triclinic IrCu in P-1, No. 2 / r²SCAN / ΔH_f 0.44 eV/atom
trigonal Nb3MoS7Se in P3m1, No. 156, (0001) plane strained biaxially by +1% / DFT-LDA (remark: doubtful) / N(E) within ~0.4 eV of E_F 0.542 states/eV per atom
simple cubic arsenic / DFT-LDA / N(E) within ~0.2 eV of E_F 0.411 states/eV per atom / modulus of rigidity (Hill average) 43.46 GPa / VRH Young's modulus 112.3 GPa / C11 202.9 GPa / C12 33.68 GPa / C44 26.86 GPa; vs experimental value: As (R-3m): Young's modulus 39 GPa
monoclinic ZrTi3O8 in Cm, No. 8, +3% uniaxial deformation along [100] / GGA-PBEsol / unit cell dimension a 10.88 Å / cell length b 3.804 Å / lattice constant c 7.602 Å / ρ 4.124 g cm⁻³ / mean nearest-neighbour (NN) spacing 1.934 Å / minimum distance from O to its nearest neighbors 1.892 Å
Sr2HfNbO6 in P4/mmm / TPSS / N(E) within ~0.2 eV of E_F 0.229 states/eV per atom
hexagonal AlPN2 in P-6m2, No. 187 / DFT-LDA / calculated band gap 0.00 eV
tetragonal CoZrP2 in P4/nmm, No. 129, +3% uniaxial deformation along [001] / MACE-MPA-0 (machine-learned potential) / volume per atom 14.4 Å³ per atom
rhombohedral ScInN2 in R-3m, No. 166 / r²SCAN / direction-averaged hole mass m_h (harmonic mean) 0.426 m0 / modulus of rigidity (Hill average) 126.3 GPa / VRH Young's modulus 312.8 GPa / C11 394.9 GPa / C12 113.0 GPa
Mg14CuFeO16 in P4/mmm / GGA-PBEsol / volume per atom 9.4 Å³ per atom
orthorhombic Si2GeSn in Pmm2, No. 25, (001) plane strained biaxially by +3% / PET-MAD-S 1.6 (machine-learned potential) / energy difference ΔE with respect to the unstrained lattice 14.31 meV atom⁻¹ / ⟨σ_∥⟩ (tension positive) 3.091 GPa
tetragonal silver monoxide in P4_2/mmc, No. 131, biaxially strained by +1.6% in the (001) plane, cell otherwise fixed / GGA-PBEsol / mean nearest-neighbour (NN) spacing 2.136 Å / minimum distance from O to its nearest neighbors 2.136 Å / distance from oxygen to the furthest atom in its first coordination sphere 2.136 Å
hexagonal LaIr3Si2 in P6/mmm, No. 191 / r²SCAN (remark: doubtful) / N(E) within ~0.2 eV of E_F 0.291 states/eV per atom